Simulation summary

gas-phase reaction FeCpI(CO)2 → FeI(CO)2 + Cp; a collision-limit estimate on ωB97M(2)//PBE0-D3(BJ) (remark: not checked against measurements; far from the other functionals; a ground state's spin is unsure); log₁₀ of the upper-bound high-pressure-limit rate coefficient in s⁻¹ at 200 °C: -33.1; log₁₀ of the upper-bound high-pressure-limit rate coefficient in s⁻¹ at 300 °C: -23.5; log₁₀ of the upper-bound high-pressure-limit rate coefficient in s⁻¹ at 400 °C: -16.8
gas-phase reaction AlMeCl2 → AlMeCl + Cl; a collision-limit estimate on PBE0-D3(BJ) (remark: not checked against measurements); log₁₀ of the upper-bound high-pressure-limit rate coefficient in s⁻¹ at 200 °C: -36.3; log₁₀ of the upper-bound high-pressure-limit rate coefficient in s⁻¹ at 300 °C: -27.0; log₁₀ of the upper-bound high-pressure-limit rate coefficient in s⁻¹ at 400 °C: -20.5
gas-phase reaction [Au(iPr-fmd)]2 → 2 Au(iPr-fmd), iPr-fmd: N,N'-diisopropylformamidinato; a collision-limit estimate on ωB97M(2)//PBE0-D3(BJ) (remark: not checked against measurements); log₁₀ of the upper-bound high-pressure-limit rate coefficient in s⁻¹ at 200 °C: -38.0; log₁₀ of the upper-bound high-pressure-limit rate coefficient in s⁻¹ at 300 °C: -27.4; log₁₀ of the upper-bound high-pressure-limit rate coefficient in s⁻¹ at 400 °C: -20.0
gas-phase reaction Ru(PhEt)(cod) → Ru(PhEt) + cod, PhEt: ethylbenzene, cod: 1,5-cyclooctadiene; a collision-limit estimate on PBE0-D3(BJ) (remark: not checked against measurements); log₁₀ of the upper-bound high-pressure-limit rate coefficient in s⁻¹ at 200 °C: -17.9; log₁₀ of the upper-bound high-pressure-limit rate coefficient in s⁻¹ at 300 °C: -11.0; log₁₀ of the upper-bound high-pressure-limit rate coefficient in s⁻¹ at 400 °C: -6.2
gas-phase reaction Ga(iPr-amd) → Ga + iPr-amd, iPr-amd: N,N'-diisopropylacetamidinato; a collision-limit estimate on r²SCAN-D4//PBE0-D3(BJ) (remark: not checked against measurements); log₁₀ of the upper-bound high-pressure-limit rate coefficient in s⁻¹ at 200 °C: -21.7; log₁₀ of the upper-bound high-pressure-limit rate coefficient in s⁻¹ at 300 °C: -15.0; log₁₀ of the upper-bound high-pressure-limit rate coefficient in s⁻¹ at 400 °C: -10.2
the gas-phase reaction Zr(NMe2)(OiPr)3 → Zr(NMe2)(OiPr)2 + OiPr; a collision-limit estimate on PBE0-D3(BJ) (remark: not checked against measurements); log₁₀ of the upper-bound high-pressure-limit rate coefficient in s⁻¹ at 200 °C: -30.8; log₁₀ of the upper-bound high-pressure-limit rate coefficient in s⁻¹ at 300 °C: -21.9; log₁₀ of the upper-bound high-pressure-limit rate coefficient in s⁻¹ at 400 °C: -15.6
the gas-phase reaction ZrF3(OH) → ZrF2(OH) + F; a collision-limit estimate on r²SCAN-D4//PBE0-D3(BJ) (remark: not checked against measurements); log₁₀ of the upper-bound high-pressure-limit rate coefficient in s⁻¹ at 200 °C: -54.3; log₁₀ of the upper-bound high-pressure-limit rate coefficient in s⁻¹ at 300 °C: -41.9; log₁₀ of the upper-bound high-pressure-limit rate coefficient in s⁻¹ at 400 °C: -33.1
gas-phase reaction PtF3 → PtF2 + F; a collision-limit estimate on ωB97M(2)//PBE0-D3(BJ) (remark: not checked against measurements; spin-orbit coupling is treated only roughly); log₁₀ of the upper-bound high-pressure-limit rate coefficient in s⁻¹ at 200 °C: -9.4; log₁₀ of the upper-bound high-pressure-limit rate coefficient in s⁻¹ at 300 °C: -5.1; log₁₀ of the upper-bound high-pressure-limit rate coefficient in s⁻¹ at 400 °C: -2.0
gas-phase reaction ZrCl3(iPr-amd) → ZrCl3 + iPr-amd, iPr-amd: N,N'-diisopropylacetamidinato; a collision-limit estimate on r²SCAN-D4//PBE0-D3(BJ) (remark: not checked against measurements); log₁₀ of the upper-bound high-pressure-limit rate coefficient in s⁻¹ at 200 °C: -28.5; log₁₀ of the upper-bound high-pressure-limit rate coefficient in s⁻¹ at 300 °C: -20.0; log₁₀ of the upper-bound high-pressure-limit rate coefficient in s⁻¹ at 400 °C: -14.1
the gas-phase reaction ScCl3(NHMe2) → ScCl3 + HNMe2; a collision-limit estimate on PBE0-D3(BJ) (remark: not checked against measurements); log₁₀ of the upper-bound high-pressure-limit rate coefficient in s⁻¹ at 200 °C: -0.7; log₁₀ of the upper-bound high-pressure-limit rate coefficient in s⁻¹ at 300 °C: 2.6; log₁₀ of the upper-bound high-pressure-limit rate coefficient in s⁻¹ at 400 °C: 4.9
gas-phase reaction SF2 → SF + F; a collision-limit estimate on PBE0-D3(BJ) (remark: not checked against measurements); log₁₀ of the upper-bound high-pressure-limit rate coefficient in s⁻¹ at 200 °C: -23.6; log₁₀ of the upper-bound high-pressure-limit rate coefficient in s⁻¹ at 300 °C: -16.6; log₁₀ of the upper-bound high-pressure-limit rate coefficient in s⁻¹ at 400 °C: -11.7
gas-phase reaction GeMe3(NEt2) → GeMe2(NEt2) + Me; a collision-limit estimate on r²SCAN-D4//PBE0-D3(BJ) (remark: not checked against measurements); log₁₀ of the upper-bound high-pressure-limit rate coefficient in s⁻¹ at 200 °C: -13.4; log₁₀ of the upper-bound high-pressure-limit rate coefficient in s⁻¹ at 300 °C: -7.9; log₁₀ of the upper-bound high-pressure-limit rate coefficient in s⁻¹ at 400 °C: -4.0
gas-phase reaction InCl3(NMe3) → InCl3 + NMe3; a collision-limit estimate on CCSD(T)//PBE0-D3(BJ) (remark: not checked against measurements); log₁₀ of the upper-bound high-pressure-limit rate coefficient in s⁻¹ at 200 °C: 1.4; log₁₀ of the upper-bound high-pressure-limit rate coefficient in s⁻¹ at 300 °C: 4.4; log₁₀ of the upper-bound high-pressure-limit rate coefficient in s⁻¹ at 400 °C: 6.5
gas-phase reaction SiH3(NHtBu) → SiH3 + NHtBu; a collision-limit estimate on ωB97M-V//PBE0-D3(BJ) (remark: not checked against measurements); log₁₀ of the upper-bound high-pressure-limit rate coefficient in s⁻¹ at 200 °C: -26.1; log₁₀ of the upper-bound high-pressure-limit rate coefficient in s⁻¹ at 300 °C: -18.2; log₁₀ of the upper-bound high-pressure-limit rate coefficient in s⁻¹ at 400 °C: -12.7
gas-phase reaction ZnCl(NC4H8) → ZnCl + NC4H8, NC4H8: pyrrolidino; a collision-limit estimate on r²SCAN-D4//PBE0-D3(BJ) (remark: not checked against measurements); log₁₀ of the upper-bound high-pressure-limit rate coefficient in s⁻¹ at 200 °C: -9.0; log₁₀ of the upper-bound high-pressure-limit rate coefficient in s⁻¹ at 300 °C: -4.2; log₁₀ of the upper-bound high-pressure-limit rate coefficient in s⁻¹ at 400 °C: -0.8
the gas-phase reaction BMe2(NHiPr) → BMe2 + NHiPr; a collision-limit estimate on ωB97M-V//PBE0-D3(BJ) (remark: not checked against measurements); log₁₀ of the upper-bound high-pressure-limit rate coefficient in s⁻¹ at 200 °C: -40.4; log₁₀ of the upper-bound high-pressure-limit rate coefficient in s⁻¹ at 300 °C: -29.7; log₁₀ of the upper-bound high-pressure-limit rate coefficient in s⁻¹ at 400 °C: -22.2
gas-phase reaction ZrCl4(thf) → ZrCl4 + THF, thf: tetrahydrofuran; a collision-limit estimate on r²SCAN-D4//PBE0-D3(BJ) (remark: not checked against measurements); log₁₀ of the upper-bound high-pressure-limit rate coefficient in s⁻¹ at 200 °C: 8.8; log₁₀ of the upper-bound high-pressure-limit rate coefficient in s⁻¹ at 300 °C: 10.4; log₁₀ of the upper-bound high-pressure-limit rate coefficient in s⁻¹ at 400 °C: 11.5
gas-phase reaction V(NtBu)(OH)3 → V(NtBu)(OH)2 + OH; a collision-limit estimate on ωB97M(2)//PBE0-D3(BJ) (remark: not checked against measurements); log₁₀ of the upper-bound high-pressure-limit rate coefficient in s⁻¹ at 200 °C: -26.8; log₁₀ of the upper-bound high-pressure-limit rate coefficient in s⁻¹ at 300 °C: -18.7; log₁₀ of the upper-bound high-pressure-limit rate coefficient in s⁻¹ at 400 °C: -13.1
gas-phase reaction TiH2 → TiH + H; a collision-limit estimate on ωB97M-V//PBE0-D3(BJ) (remark: not checked against measurements); log₁₀ of the upper-bound high-pressure-limit rate coefficient in s⁻¹ at 200 °C: -13.9; log₁₀ of the upper-bound high-pressure-limit rate coefficient in s⁻¹ at 300 °C: -8.7; log₁₀ of the upper-bound high-pressure-limit rate coefficient in s⁻¹ at 400 °C: -5.1
the gas-phase reaction Ti(OMe)4(NH3) → Ti(OMe)4 + NH3; a collision-limit estimate on PBE0-D3(BJ) (remark: not checked against measurements); log₁₀ of the upper-bound high-pressure-limit rate coefficient in s⁻¹ at 200 °C: 12.7
the gas-phase reaction SiH2(NH2Me) → SiH2 + MeNH2; a collision-limit estimate on CCSD(T)//PBE0-D3(BJ) (remark: not checked against measurements); log₁₀ of the upper-bound high-pressure-limit rate coefficient in s⁻¹ at 200 °C: 3.6; log₁₀ of the upper-bound high-pressure-limit rate coefficient in s⁻¹ at 300 °C: 6.0; log₁₀ of the upper-bound high-pressure-limit rate coefficient in s⁻¹ at 400 °C: 7.7
gas-phase reaction [In(OiPr)]2 → 2 In(OiPr); a collision-limit estimate on PBE0-D3(BJ) (remark: not checked against measurements); log₁₀ of the upper-bound high-pressure-limit rate coefficient in s⁻¹ at 200 °C: 3.6; log₁₀ of the upper-bound high-pressure-limit rate coefficient in s⁻¹ at 300 °C: 6.4; log₁₀ of the upper-bound high-pressure-limit rate coefficient in s⁻¹ at 400 °C: 8.4
the gas-phase reaction TiH(OMe)3 → Ti(OMe)3 + H; a collision-limit estimate on ωB97M(2)//PBE0-D3(BJ) (remark: not checked against measurements); log₁₀ of the upper-bound high-pressure-limit rate coefficient in s⁻¹ at 200 °C: -9.3; log₁₀ of the upper-bound high-pressure-limit rate coefficient in s⁻¹ at 300 °C: -4.5; log₁₀ of the upper-bound high-pressure-limit rate coefficient in s⁻¹ at 400 °C: -1.1
gas-phase reaction Cu(tfac)2 → Cu(tfac) + tfac, tfac: trifluoroacetylacetonato; a collision-limit estimate on PBE0-D3(BJ) (remark: not checked against measurements); log₁₀ of the upper-bound high-pressure-limit rate coefficient in s⁻¹ at 200 °C: -13.3; log₁₀ of the upper-bound high-pressure-limit rate coefficient in s⁻¹ at 300 °C: -7.3; log₁₀ of the upper-bound high-pressure-limit rate coefficient in s⁻¹ at 400 °C: -3.0